DFT results

a coherent epitaxial Cu film on Au(100) was studied in rev-vdW-DF2 (remark: the same calculation in r2SCAN+rVV10 missed its lab check on wetting), where its energy per atom to add ML 1, referenced to strain-free bulk metal (negative if wetting) equals 0.28 eV, its formation energy per atom of monolayer 2 relative to the unstrained bulk metal equals 0.06 eV, its formation energy per atom of monolayer 3 relative to the unstrained bulk metal equals 0.05 eV, its change in surface energy on adding the first monolayer, relative to the bulk metal equals 0.52 J/m², its first-layer binding energy per atom with respect to isolated gas-phase atoms (positive if bound) equals 3.32 eV and its ΔE_bury per atom (first ML beneath one substrate layer) equals -0.47 eV.
Within transition-state theory on r2SCAN+rVV10, the reaction O-H* + Ru(EtCp)2 → O-Ru(EtCp)* + EtCpH (Ru(EtCp)2 = bis(ethylcyclopentadienyl)ruthenium) at a full inhibitor layer of ethanol (bound by EtOH + OH* → C2H5O* + H2O; 4.1 per nm²), less one molecule per cell, on amorphous TiO2 with 4.1 OH/nm² (1.46 nm² supercell, gas pressure 10 Pa) (remark: not checked against measurements; an unconfirmed saddle; one patch of a glass that a learned potential made; with estimated vibrations) is found to have a k_B T² d ln k/dT for the reaction from the adsorbed state at 250 °C of 2.25 eV, a log10 A (s⁻¹), reaction from the adsorbed state, 250 °C of 12.7, a common logarithm of the forward reaction rate coefficient (per second, from the adsorbed state) at 250 °C of -9.0, a decadic logarithm of the reverse reaction rate constant, k in s⁻¹, at 250 °C of 4.9 and a log10 of the reactive sticking coefficient at 250 °C of -21.0.
Within r2SCAN+rVV10, the reaction O-SiHCl2* + H2O → O-SiHCl(OH)* + HCl (co-reactant's ligand exchange; following O-H* + SiHCl3 → O-SiHCl2* + HCl; the grafted Si is bonded to one O of the surface) on alpha-cristobalite SiO2 (101) surface, single silanol coverage 4.9 /nm² (slab model with a 1.63 nm² lateral cell) is found to have a formed Si-O bond length in the final state (FS) of 1.63 Å and a formed H-O bond length in the final state (FS) of 0.98 Å.
α-PbO2-type TiO2 with 2 W for Ti and 1 Ti vacancy in 8 formula units (most stable of the configurations tested, unstressed) was studied in GGA-PBEsol (remark: the same calculation in r2SCAN+rVV10 missed its lab check; these methods wrongly put other TiO2 phases below rutile; the α-PbO2-type cell's phonons weren't tested), where its energy difference ΔE relative to the rutile structure equals 32.9 meV per formula unit.
a 5-atom Sn cluster on bare Si(100), with buckled dimers (p(2×2)) (lowest form found, unreacted with the surface) was studied in r2SCAN+rVV10 (remark: this method missed its lab check; may include a change of the surface itself; the flat form isn't level), where its binding energy per atom relative to isolated adatoms (positive = bound) equals 0.37 eV and its binding energy of one atom to the rest of the adsorbed cluster, relative to an isolated adatom (positive if bound) equals 0.68 eV.
Within ωB97M-V with measured sublimation enthalpies and rev-vdW-DF2's formation energy of the solid, the reaction 3 Ir(C2H4)2Cp(g) + 10 SiH2I2(g) → Ir3Si5(s) + 3 CpH(g) + 5 SiI4(g) + 6 C2H4(g) + 17/2 H2(g) (remark: this method missed its lab check) is found to have a heat of reaction at 298 K (ΔH) of -5.08 eV.
AuCu3-type LuPt3 (r²SCAN geometry) was studied in r2SCAN + Boltzmann transport with a constant relaxation time (remark: this method missed its lab check on Hall coefficients for a constant mean free path), where its weak-field ordinary Hall coefficient at 295 K equals 2.41 ×10⁻¹⁰ m³/C.
Within r2SCAN on r2SCAN+rVV10 geometries, one CO molecule in organosilicate glass (SiCOH) with one methyl group to three Si (modelled as Si30C10O55H30) (at one cell's bottleneck, centred 1.78 Å from the nearest atom of the undisturbed glass, closest contact O to H 2.46 Å) (remark: not checked against measurements; the glass is a bond-switching model; the gas only turns or shifts at the saddle; the top is approximate, as no saddle converged) is found to have an activation energy of permeability (peak of the lowest-barrier path across the glass, gas-phase reference) of 0.16 eV and a diffusion barrier (highest point on the lowest-barrier path through the glass, relative to the lowest-energy site) of 0.22 eV.
Within RPBE ΔSCF on r2SCAN+rVV10 geometries, an F atom (bonded to C; F-C 1.34 Å; one of 2 alike) of intact adsorbed hexafluorobutadiene on bare CoSi2(111), ending in a Si-Co-Si trilayer (coverage 0.91 per nm²) (remark: not checked against measurements; at best metastable, as a reacted form is lower) is found to have a shift in fluorine 1s binding energy, referred to the vacuum level by adding the adsorbate-free surface's work function, from that of C-bonded F lying 1.35 Å from its heavy neighbor in C4F6 vapor of -2.04 eV.
the gas-phase reaction e + PbOF2 → PbF2 + O⁺ + 2e was studied in B2GP-PLYP-D3(BJ)//ωB97X-D3(BJ) (remark: not checked against measurements), where its 0 K thermochemical threshold energy equals 14.05 eV.
Within ωB97M-V/SMD//B3LYP-D4 with no outer waters, the aqueous conversion of [Cu(OH)3(H2O)]⁻ (square planar, doublet) to [Cu(OH)3]⁻ (T-shaped, doublet) (balanced with H2O(l)) (remark: not checked against measurements) is found to have a standard Gibbs energy difference (products − reactants) at 25 °C of 1.7 kJ/mol.
the reaction SiC* → C* + Si* on Al/Ni-terminated NiAl(110) was studied in harmonic transition-state theory on rev-vdW-DF2 (remark: this method missed its lab check on barriers), where its log₁₀ of the forward rate constant k_f (s⁻¹) at 200 °C equals 4.4, its log₁₀ of the forward rate constant k_f (s⁻¹) at 300 °C equals 5.8, its log₁₀ of the forward rate constant k_f (s⁻¹) at 400 °C equals 6.8 and its log₁₀(k_−1/s⁻¹), reverse step, per site with θ = 1 for each reacting adsorbate, T = 300 °C equals 5.8.
A Zn-on-In antisite (Zn_In) in InGaZnO4 (indium gallium zinc oxide) (P2/m, #10) (Ga and Zn ordered in rows, charge 0, spin 1/2, on the In site with 6 O at a mean 2.19 Å, about C2h symmetry, nucleus: O with 1 Ga at 1.90 Å and 2 In at 2.16 Å, 2.82 Å from the atom with the most spin, mean of 2 alike) was studied in PBEsol on HSE06 geometries, where its ¹⁷O isotropic hyperfine coupling constant equals 2.57 MHz, its ¹⁷O anisotropic HFCC A_aniso (A∥ = A_iso + 2A_aniso) equals 0.06 MHz, its ¹⁷O quadrupole coupling constant equals -2.39 MHz and its atomic spin population (Voronoi partitioning) equals -0.001 electrons.
a free-standing (011) film of 16 cation layers cut from monoclinic (P21/c) ZrO2 (bare) was studied in r2SCAN+rVV10 (remark: not checked against measurements), where its tensile surface stress along the 5.13 Å in-plane lattice vector (compression negative) equals -1.33 N/m, its surface stress perpendicular to the 5.13 Å cell edge (tensile positive) equals 2.07 N/m and its surface shear stress magnitude along the 5.13 Å cell vector equals 0.20 N/m.
oxygen loss from adsorbed CH2CCHC(CH2)O (CH2CCHC(CH2)O* → CH2CCHCCH2* + O*) on the Ni/Si-terminated NiSi(010) slab with bulk axes b < a < c was studied in RPBE//rev-vdW-DF2 (remark: not checked against measurements), where its surface reaction energy ΔE, each adsorbate in its own cell equals -0.94 eV.
Within r2SCAN+rVV10, a shorted capacitor of polar (Pca21) Hf0.5Zr0.5O2 (001) between Ir(110) electrodes (8 cation planes thick, ordered alloy, fcc Ir strained to fit the film, abrupt single-domain model, polarization counted from cubic fluorite, polarized from bottom to top, with one O vacancy in the outermost layer at the top interface, one per 79 Å², neutral cell, planes counted from the interface that the polarization points away from) (remark: not checked against measurements) is found to have a shift of the local bands in cation layer 1 caused by the defect, measured from the Fermi energy of -0.01 eV, a shift of the local bands in cation layer 2 caused by the defect, measured from the Fermi energy of -0.01 eV, a shift of the local bands in cation layer 3 caused by the defect, measured from the Fermi energy of -0.02 eV, a shift of the local bands in cation layer 4 caused by the defect, measured from the Fermi energy of -0.04 eV, a shift of the local bands in cation layer 5 caused by the defect, measured from the Fermi energy of -0.05 eV and a shift of the local bands in cation layer 6 caused by the defect, measured from the Fermi energy of -0.06 eV.